bare CoSi2(111), ending in a Si-Co-Si trilayer, ordered monolayer of the thiol C10H5F17S (R-SH → RS* + ½ H2, R = 1H,1H,2H,2H-perfluorodecyl), 3.28 molecules per nm², 2 per cell by r2SCAN+rVV10 on rev-vdW-DF2 geometries (remark: not checked against measurements) → reaction energy per molecule (from the uncoated surface and the gas, negative if favourable) -2.34 eV, work function of the uncoated surface 5.34 eV
monoclinic HfO2 (space group P21/c), S on O's site next to Sc on Hf's site, charge +1, on the O site with 3 Hf at 2.04 to 2.14 Å, atom: S with 1 O at 1.70 Å, 1 Sc at 2.46 Å and 5 Hf at 2.50 to 3.34 Å, part of the defect by HSE06 ΔSCF on r2SCAN geometries (remark: such values missed their lab check, which had only other elements) → core-level S 2p binding-energy shift (relative to S on O's site at charge 0) 2.87 eV
γ-InSe (R3m) with P on 3.12% of the Se sites (5.3×10²⁰ cm⁻³), bulk layered crystal, periodic array of neutral dopants, site beside 3 In (in its layer's lower half, along z), at the undoped r2SCAN+rVV10 lattice, site symmetry 3m, no spin-orbit coupling by HSE06 on r2SCAN+rVV10 geometries (remark: not checked against measurements; another form is close in energy, and other methods may prefer it) → Fermi level below the valence band edge (undoped host with as many holes in jellium) 0.333 eV
c-boron nitride, Ni at the B position, charge 0, spin 3/2, about Td symmetry, nucleus: B with 4 N at 1.56 to 1.57 Å, 4.44 Å from the atom with the most spin, mean of 12 alike by PBEsol on HSE06 geometries → isotropic ¹¹B hyperfine coupling a -0.27 MHz, axial ¹¹B hyperfine coupling b (A∥ = a + 2b) 0.29 MHz, quadrupole coupling eQVzz/h of ¹¹B -0.08 MHz, net spin on the atom (in its Voronoi cell) 0.000 electrons
Al substituting for Ti at the Σ3 (112)[1-10] symmetric tilt grain boundary in rock-salt TiN, substitutional at the most compressed Ti site, one solute per 0.88 nm² by DFT-r2SCAN (remark: not checked against measurements) → segregation energy from a substitutional site in bulk TiN (negative if bound) -0.04 eV
F/Mo(110) at a coverage of 1.2 atoms/nm², recoil ejection of MoF from the surface, MoF kicked as a unit along the outward surface normal, shared ligands included, bound by 10 Mo-Mo and 2 F-Mo bonds, Mo 1.48 Å below the topmost atom, 0.84 nm² supercell, T = 0 K, one 9.008 eV recoil trajectory by r2SCAN molecular dynamics → gain in potential energy (at 144.28 fs) 7.51 eV, gain in potential energy (at 185.59 fs) 7.42 eV, gain in potential energy (at 240.6 fs) 7.62 eV
O at the coincidence interface of Cu(111) with two sheets of 2H-MoS2, interfacial solute density of one atom per 1.04 nm², 19:12 surface cells in coincidence at 6.6°, MoS$_2$ side strained by -0.2% and -0.2% by RPBE+D4 (remark: the same calculation in r2SCAN missed its lab check; an idealized interface, with no sites tried inside the MoS2) → Rice-Wang change in the work of separation per solute atom (negative if embrittling) (solute on the Cu fracture surface) -1.26 eV
anatase (titanium dioxide), vanadium at the Ti position, charge +2, spin 1/2, about C1 symmetry, nucleus: V with 6 O at 1.69 to 2.09 Å, part of the defect, 2.09 Å from the atom with the most spin by PBEsol on HSE06 geometries (remark: transition-metal guests' couplings missed their lab check; a lower, rearranged state exists) → isotropic ⁵¹V hyperfine coupling a -13.4 MHz, axial ⁵¹V hyperfine coupling b (A∥ = a + 2b) 0.94 MHz
amorphous InGaZnO_x (In/Ga/Zn molar ratio 3/1/1), O atom (bonded to 2 In and 2 Zn; 3.93 Å from the defect) at an O vacancy holding one H (charge +1; as H on metal; the missing O was bonded to 2 In and 2 Zn; nearest metals Zn at 1.7 Å, Zn at 1.8 Å, In at 2.5 Å, In at 2.7 Å and Zn at 3.6 Å) by DFT-r2SCAN (remark: not checked against measurements; a learned potential made the glass; without the cell's charged background, about 0.2 eV higher per unit of positive charge; with the core hole its sign may differ) → initial-state O 1s binding-energy shift (relative to its element's mean in the defect-free film) -0.85 eV, initial-state O 1s binding-energy shift (relative to the same atom without the defect) 0.04 eV
W vacancy near the amorphous HfO$_2$/monolayer WSe$_2$ interface, depth 3.2 Å in the WSe$_2$ monolayer from interface 2, 6 Se neighbours by TASK (remark: one site in one model; the carrier is trapped on other atoms nearby; not converged with the cell's size; a broken-symmetry spin state; the same calculation in HSE06 missed its lab check) → effective correlation energy U (charge -2) 0.34 eV, effective correlation energy U (charge -3) 0.43 eV
[CH3][N]1[Si]2[N]([CH3])[C]12[CH3] adsorbed on Ni/Si-terminated NiSi(010) (axes b < a < c) by RPBE//rev-vdW-DF2 (remark: the same calculation in rev-vdW-DF2 missed its lab check) → formation energy (against CH4(g), NH3(g), SiH4(g) and H2(g)) 4.38 eV
gaseous WSF, name: fluorosulfidotungsten by binary-encounter-Bethe (BEB) theory on G0W0 levels//ωB97X-D3(BJ) (remark: not checked against measurements) → total electron-impact ionization cross section at 10 eV 0.107 Å², total electron-impact ionization cross section at 12 eV 0.943 Å², total electron-impact ionization cross section at 15 eV 2.58 Å², total electron-impact ionization cross section at 20 eV 4.98 Å², total electron-impact ionization cross section at 30 eV 8.02 Å², total electron-impact ionization cross section at 50 eV 10.1 Å²
reaction SiHCl$_3$* → SiCl$_3$* + H* on Si-terminated IrSi(011) (axes b < a < c) precovered with 5.1 F per nm², lateral cell area: 1.57 nm² by RPBE//rev-vdW-DF2 → energy of the transition state less that on the clean surface, both relative to the gas 0.60 eV
Al in place of Ti in the a-ZrO$_2$ stack between TiN(001) electrodes, with an added 5.2 O/nm², outermost electrode layer at interface 1, site coordinated by 5 N + 1 O, 8.6×10¹³ cm⁻² by DFT-r2SCAN (remark: one site in one model) → length of the Al atom's shortest bond, to O 1.790 Å, Bader charge of the Al atom 2.54 e
Ga dangling bond (backed by three N) with added NH2 near the interface of Al2O3 on Al0.25Ga0.75N(0001), 0.8 Å from the Al$_2$O$_3$/Ga-face Al$_{0.25}$Ga$_{0.75}$N(0001) interface (interface 1), on the Al$_{0.25}$Ga$_{0.75}$N side by DFT-HSE06 (remark: one site in one model; its depth differs with its charge; this method missed its lab check) → isotropic N-14 hyperfine coupling of the atom with the most spin (charge state +1) 52.4 MHz
Ni$_2$Al$_3$ (space group P-3m1, no. 164), freestanding 0.66-nm-diameter nanowire oriented along the [2-1-10] direction, 10 atoms per unit cell, composition Al$_6$Ni$_4$, T = 300 K, transport along the wire axis by PBEsol on rescaled r2SCAN geometries (remark: not checked against measurements) → ballistic conductance (Fermi level shifted by -0.2 eV) 4.59 G₀, ballistic conductance (Fermi level shifted by -0.1 eV) 4.98 G₀, ballistic conductance (Fermi level shifted by +0.1 eV) 3.87 G₀, ballistic conductance (Fermi level shifted by +0.2 eV) 1.71 G₀
hydroxylated α-cristobalite SiO$_2$(101) (single silanols, 4.9 OH/nm²), O atom (in C6H13O3V; bonded to C and V) of the adsorbed product of the step O-VO(OiPr)2* + H → O-VO(OiPr)(OCMe2)* + H2 (earlier: VO(OiPr)3 binds at O-H and loses OiPr as iPrOH), areal coverage of 0.61 per square nanometer by r2SCAN on r2SCAN+rVV10 geometries (remark: the product may have lower forms) → Bader charge of O (ground state) -1.17 e
Si0.5Ge0.5(100), with OH on each dimer's Si and H on its Ge, on alternate sides of the row, C atom (in C2H5; bonded to 3 H and C) of reacted AlEt3 (split into C4H11AlO (with OH from the slab, with no bond to the surface) and C2H5 (on Si)), coverage 0.82 per nm² by PBEsol ΔSCF on r2SCAN+rVV10 geometries (remark: its lab check passed, but had no case like this; one random arrangement of the alloy; other products may be lower) → core-level C 1s binding energy (from the vacuum level of the adsorbate-free surface, calibrated to one measured line) 289.09 eV
indium-doped, cation-deficient ZnO, hexagonal BN-like polymorph with planarity enforced, 12.5% dopant and 6.25% compensating vacancies on cation sites, cell and ions relaxed to zero stress, single Zn$_{39}$In$_6$O$_{48}$ SQS cell by r2SCAN+rVV10 → volume per cation site 23.14 Å³, c/a ratio 1.312
Janus monolayer Sn$_2$STe of SnS type with Sn–S in the top sublayer and Sn–Te in the bottom sublayer, uniform polarization switching, lattice not relaxed along the path by r2SCAN+rVV10 (remark: not checked against measurements; the gap closes away from the polar form, so it's sensitive to the k-mesh) → switching barrier 183.79 meV per 4-atom cell
amorphous InGaZnO_x (In/Ga/Zn molar ratio 5/1/3), O atom (bonded to 3 In and 1 Ga; to 2 In and 1 Ga without the defect; 3.52 Å from the defect) at interstitial H (charge -1; as a hydroxyl; nearest metals Zn at 2.6 Å, Zn at 2.6 Å, In at 2.6 Å, In at 2.6 Å and Ga at 2.7 Å) by DFT-r2SCAN (remark: such values missed their lab check; a learned potential made the glass; metals trap two of the electrons, and in HSE06 such forms are almost never as stable as charge +1; includes a lasting rearrangement of the glass; the sign means little, as η is near 1) → quadrupole coupling C_Q of ¹⁷O -2.92 MHz, field-gradient asymmetry η 0.90
an O vacancy with added F near the interface of amorphous HfO2 on amorphous SiO2, 0.8 Å into the amorphous SiO2 from interface 1 by HISS (remark: one site in one model; shallow levels aren't counted) → stable charge across the gap of amorphous HfO2 1 e
In-Zn-O in the amorphous phase (In:Zn at. ratio 5:1), O atom (bonded to 3 In at 2.02 to 2.10 Å), no defects, quench #4 by DFT-r2SCAN (remark: such values missed their lab check; a learned potential made the glass) → quadrupole coupling C_Q of ¹⁷O 4.95 MHz, field-gradient asymmetry η 0.43
thermal ALD of RuSi on Ru/Si-terminated CsCl-type RuSi(110) from Ru(acac)2(CO)2, then SiH3N(CH3)2, doses: 10 Pa for 2 s then 100 Pa for 10 s, with 5 s purges, acac: acetylacetonate by a mean-field microkinetic model on optB88-vdW//rev-vdW-DF2 (worse than guessing on published processes) (remark: this model missed its lab check; the model has no sink for the precursor's carbon, so any that stays limits growth; saturation is unsure, as dense layers rebuild the surface; no growth of RuSi, with solid SiO2 favoured; that may be false, as this functional puts deposition too far uphill) → net Ru growth per cycle (200 °C) 0.00 atoms/nm², net Si growth per cycle (200 °C) 0.00 atoms/nm²
amorphous In-Zn oxide (In:Zn = 2:1), O atom (of those within 4 Å) whose 1s level changes most at an O vacancy (charge +2) by LAK with a full core hole on r2SCAN geometries (remark: such values missed their lab check; a learned potential made the glass; some sites aren't minima in HSE06; some sites include a lasting rearrangement of the glass) → onset of the O K-edge absorption (where the cross-section reaches 0.25 Mb, with 1 eV broadening, calibrated to ZnO's measured peak, mean over the 4 sites where it's bonded to 3 In) 530.98 eV, onset of the O K-edge absorption (where the cross-section reaches 0.25 Mb, with 1 eV broadening, calibrated to ZnO's measured peak, mean over the 9 sites where it's bonded to 3 In and 1 Zn) 531.28 eV, onset of the O K-edge absorption (where the cross-section reaches 0.25 Mb, with 1 eV broadening, calibrated to ZnO's measured peak, mean over the 12 sites where it's bonded to 4 In) 531.13 eV, centroid of the O K-edge absorption (over 528 to 548 eV, with 1 eV broadening, calibrated to ZnO's measured peak, mean over 35 sites) 538.17 eV, centroid of the O K-edge absorption (over 528 to 548 eV, with 1 eV broadening, calibrated to ZnO's measured peak, lowest of 35 sites) 537.80 eV, centroid of the O K-edge absorption (over 528 to 548 eV, with 1 eV broadening, calibrated to ZnO's measured peak, highest of 35 sites) 538.51 eV
amorphous In-Zn oxide (In:Zn = 1:2), O atom (bonded to 1 In and 3 Zn; 3.45 Å from the defect) at interstitial H (charge +1; as a hydroxyl; nearest metals Zn at 2.3 Å, Zn at 2.4 Å, Zn at 2.6 Å, Zn at 2.6 Å and Zn at 2.6 Å) by LAK on r2SCAN geometries (remark: such values missed their lab check; a learned potential made the glass) → quadrupole coupling C_Q of ¹⁷O 1.51 MHz
the product complex of the gas-phase ligand exchange RhF6 + In(CH3)3 → Rh(CH3)F5 + In(CH3)2F, quartet by ωB97X-D3(BJ) → net spin population on the first reactant's atoms 2.08
isolated Sb adatom at a close-packed step edge of V(110) by RPBE (remark: not checked against measurements; the program warned about an electronic state) → adsorption energy at the step's foot, from the free atom (negative if bound) -4.562 eV
electron-induced dipolar dissociation of gaseous AlH$_2$(NiPr$_2$) into H⁻ and AlH(NiPr$_2$)⁺ by CCSD(T)//ωB97X-D3(BJ) (remark: not checked against measurements) → thermochemical threshold energy at 0 K 8.81 eV
amorphous InGaZnO_x (In/Ga/Zn molar ratio 3/2/1), O atom (bonded to 2 In and 1 Ga; to 3 In and 1 Ga without the defect; 3.43 Å from the defect) at an O vacancy holding two H (charge +2; as one H on metal and a hydroxyl; the missing O was bonded to 2 In, 1 Ga and 1 Zn; nearest metals Zn at 1.8 Å, Ga at 1.9 Å, In at 2.8 Å, In at 2.8 Å and In at 3.2 Å) by DFT-r2SCAN (remark: not checked against measurements; a learned potential made the glass; without the cell's charged background, about 0.2 eV higher per unit of positive charge; with the core hole its sign may differ) → initial-state O 1s binding-energy shift (relative to its element's mean in the defect-free film) 0.08 eV, initial-state O 1s binding-energy shift (relative to the same atom without the defect) 0.18 eV
θ-TaN(0001), with a full layer of NH in the places of the next N, Cl atom (in Cl3H2NTa; bonded to Ta; accepting 2 H bonds from N; one of 3 alike) of the adsorbed product of the step N-TaCl4* + NH2 → N-TaCl3(NH2)* + Cl (earlier: TaCl5 binds at N-H and loses Cl as HCl), areal coverage of 1.12 per square nanometer by r2SCAN+rVV10 (remark: an idealized termination; the product may have lower forms) → bond length Cl-Ta 2.40 Å, shortest hydrogen-bond length from H to its acceptor (accepted from N) 2.32 Å, height above the adsorbate-free surface's top heavy atom 2.9 Å
amorphous Ga-Zn oxide (Ga:Zn = 1:1), Ga atom (bonded to 4 O; 3.84 Å from the defect) at an O vacancy holding one H (charge +1; as H on metal; the missing O was bonded to 1 Ga and 2 Zn; nearest metals Ga at 1.7 Å, Zn at 2.0 Å, Zn at 2.2 Å, Zn at 2.9 Å and Zn at 3.8 Å) by LAK on r2SCAN geometries (remark: such values missed their lab check; a learned potential made the glass) → quadrupole coupling C_Q of ⁷¹Ga -14.0 MHz